Computed values

CH4 adsorbed on bare amorphous HfO2, coverage 0.84 per nm², intact | HSE06-D3//r2SCAN+rVV10 (remark: not checked against measurements; one small patch, and a learned potential made the glass) | adsorption energy, defined as E(adsorbate/surface) − E(surface) − E(free adsorbate): -0.44 eV
Al(N(CH3)2)3 adsorbed on Al/Ni-terminated NiAl(110) precovered with 6.1 Cl per nm², 1.64 nm² cell | optB88-vdW//rev-vdW-DF2 (remark: the same calculation in rev-vdW-DF2 missed its lab check on clean surfaces; the search may have missed a lower arrangement of the layer) | energy of adsorption (negative = exothermic): -2.57 eV | change in E_ads with respect to the pristine surface (positive = less strongly bound): 0.13 eV
iPrOH adsorbed on Si(111), with one CH3 on each top Si atom, coverage 0.87 per nm², intact | r2SCAN+rVV10 (remark: not checked against measurements) | adsorption energy, defined as E(adsorbate/surface) − E(surface) − E(free adsorbate): -0.28 eV
GaEt3 adsorbed on fluorinated bixbyite Y2O3(111), with 3.1 bridging F per nm², coverage 0.52 per nm², intact | r2SCAN+rVV10 (remark: not checked against measurements) | adsorption energy, defined as E(adsorbate/surface) − E(surface) − E(free adsorbate): -1.98 eV
Ti(NMe2)4 adsorbed on bare θ-TaN(0001), ending in Ta, coverage 1.12 per nm², intact | r2SCAN+rVV10 (remark: this method missed its lab check; the program warned about an electronic state; the surface is metastable, as it has a lower form; at best metastable, as a reacted form is lower in r2SCAN+rVV10) | adsorption energy, defined as E(adsorbate/surface) − E(surface) − E(free adsorbate): -3.83 eV
O3 adsorbed on the MeCp-precovered Rh(211) surface (1.7 MeCp/nm²), 1.78 nm² cell | optB88-vdW//rev-vdW-DF2 (remark: the same calculation in rev-vdW-DF2 missed its lab check on clean surfaces; an adsorbed state may be short-lived; it may split as it lands; the layer has a lower arrangement that the search missed) | energy of adsorption (negative = exothermic): -3.43 eV
HF on the Al/Ru-terminated (110) surface of RuAl | optB88-vdW//rev-vdW-DF2 (remark: the same calculation in rev-vdW-DF2 missed its lab check) | energy of adsorption (negative = exothermic): -0.28 eV
AlMe2(OiPr) adsorbed on a free monolayer of WSe2, coverage 0.66 per nm², intact | ωB97M-V//r2SCAN+rVV10 (remark: not checked against measurements; counts from the monomer, though the vapour can be largely dimers) | adsorption energy, defined as E(adsorbate/surface) − E(surface) − E(free adsorbate): -0.79 eV
CO adsorbed on fluorinated rutile GeO2(110), with 5.6 terminal F and 5.6 bridging F per nm², coverage 0.93 per nm², intact | HSE06-D3//r2SCAN+rVV10 (remark: not checked against measurements; depends on the slab's thickness) | adsorption energy, defined as E(adsorbate/surface) − E(surface) − E(free adsorbate): -0.17 eV
O3 on fluorinated α-Al2O3(1-102), terminal F density 8.2 nm⁻², bridging F density 8.2 nm⁻², coverage 0.82 per nm², intact | HSE06-D3//r2SCAN+rVV10 (remark: not checked against measurements; the surface is metastable, as it has a lower form; a bond of the surface opens) | adsorption energy, defined as E(adsorbate/surface) − E(surface) − E(free adsorbate): -0.72 eV
RhF6* on Al/Rh-terminated RhAl(110) precovered with 4.0 C2H5/nm², 1.01 nm² cell | r2SCAN+rVV10//rev-vdW-DF2 (remark: the same calculation in rev-vdW-DF2 missed its lab check on clean surfaces; the layer rearranges into a higher form than its reference, and a lower one may exist; an adsorbed state may be short-lived; it may split as it lands) | energy of adsorption (negative = exothermic): -7.54 eV
NH2 on clean β-Si3N4(10-10), coverage 0.76 per nm², intact | HSE06-D3//r2SCAN+rVV10 (remark: not checked against measurements; a bond of the surface opens) | adsorption energy, defined as E(adsorbate/surface) − E(surface) − E(free adsorbate): -4.44 eV
Ru(C2H5)Cp(CO)2 adsorbed on Ru(10-15) precovered with 8.9 O per nm², 1.69 nm² cell | r2SCAN+rVV10//rev-vdW-DF2 (remark: the same calculation in rev-vdW-DF2 missed its lab check on clean surfaces; the layer rearranges into a higher form than its reference, and a lower one may exist; the layer has a lower arrangement that the search missed; the search may have missed a lower arrangement of the layer) | energy of adsorption (negative = exothermic): -2.13 eV
TaCl5 adsorbed on the Si-terminated (10-12) face of TaSi2 after preadsorption of 6.5 CH3 species per nm², 1.53 nm² cell | RPBE//rev-vdW-DF2 (remark: the same calculation in rev-vdW-DF2 missed its lab check on clean surfaces; the surface itself rearranges) | energy of adsorption (negative = exothermic): 0.32 eV
[CH3][N]1[SiH]2[N]([CH3])[C]12[CH3] adsorbed on Ni/Si-terminated NiSi(010) (axes b < a < c) | r2SCAN+rVV10//rev-vdW-DF2 (remark: the same calculation in rev-vdW-DF2 missed its lab check; a pose with a barely broken bond is lower; some starts fell apart, so it may be short-lived) | energy of adsorption (negative = exothermic): -3.78 eV | E_form using CH4, NH3, SiH4 and H2 gases as references: 2.43 eV
CoH(PF3)4* on Co/Si-terminated CoSi(100) precovered with 2.6 N(CH3)2/nm², 1.56 nm² cell | optB88-vdW//rev-vdW-DF2 (remark: the same calculation in rev-vdW-DF2 missed its lab check on clean surfaces; it may split as it lands) | energy of adsorption (negative = exothermic): -0.76 eV | change in E_ads with respect to the pristine surface (positive = less strongly bound): 0.19 eV
AlCl3 on Al/Ir-terminated IrAl(110) with 9.8 preadsorbed F atoms/nm², 1.02 nm² cell | optB88-vdW//rev-vdW-DF2 (remark: the same calculation in rev-vdW-DF2 missed its lab check on clean surfaces; the surface itself rearranges; the layer rearranges into a lower form than its reference; an adsorbed state may be short-lived; it may split as it lands; the layer has a lower arrangement that the search missed; the search may have missed a lower arrangement of the layer; may include a further rebuilding of the surface) | energy of adsorption (negative = exothermic): -2.34 eV
atomic I adsorbed on Al-terminated D023-ZrAl3(110) | r2SCAN+rVV10//rev-vdW-DF2 (remark: the same calculation in rev-vdW-DF2 missed its lab check) | energy of adsorption (negative = exothermic): -3.16 eV | formation energy with HI(g) and H2(g) as reference states: -2.07 eV
CO adsorbed on fluorinated wurtzite ZnO(0001), with 5.6 bridging F per nm², coverage 0.92 per nm², intact | r2SCAN+rVV10 (remark: not checked against measurements; the slab has an unscreened polarization field) | adsorption energy, defined as E(adsorbate/surface) − E(surface) − E(free adsorbate): -0.52 eV
HfCp(NMe2)3 adsorbed on GaN(0001), with OH on three in four of the top Ga atoms and H2O on the rest, coverage 0.95 per nm², intact | HSE06-D3//r2SCAN+rVV10 (remark: not checked against measurements; the slab has an unscreened polarization field; the surface is metastable, as it has a lower form) | adsorption energy, defined as E(adsorbate/surface) − E(surface) − E(free adsorbate): -0.81 eV
NO adsorbed on Mo(110) already carrying 3.6 PF3 adsorbates per square nanometre, 1.12 nm² cell | optB88-vdW//rev-vdW-DF2 (remark: the same calculation in rev-vdW-DF2 missed its lab check on clean surfaces) | energy of adsorption (negative = exothermic): -3.79 eV | change in E_ads with respect to the pristine surface (positive = less strongly bound): 0.01 eV
Ti(OiPr)4 adsorbed on Ge(100)-(2×1), with one OH and one H on each dimer, and every OH on the same side of the row, coverage 0.39 per nm², intact | HSE06-D3//r2SCAN+rVV10 (remark: not checked against measurements; at best metastable, as a reacted form is lower in r2SCAN+rVV10) | adsorption energy, defined as E(adsorbate/surface) − E(surface) − E(free adsorbate): -1.17 eV
MoO2Cl2_ad on the Si termination of tetragonal MoSi2(112) already bearing Cl adatoms at an areal density of 4.8 nm⁻², 1.24 nm² cell | rev-vdW-DF2 (remark: this method missed its lab check on clean surfaces; the surface itself rearranges; the layer rearranges into a higher form than its reference, and a lower one may exist) | energy of adsorption (negative = exothermic): -2.13 eV
SiH3Br bound to the Si-terminated (210) face of HfSi (unit cell with b < c < a) | r2SCAN+rVV10//rev-vdW-DF2 (remark: the same calculation in rev-vdW-DF2 missed its lab check; some starts fell apart, so it may be short-lived) | energy of adsorption (negative = exothermic): -1.85 eV | energy of formation from SiH4(g), HBr(g) and H2(g): -2.62 eV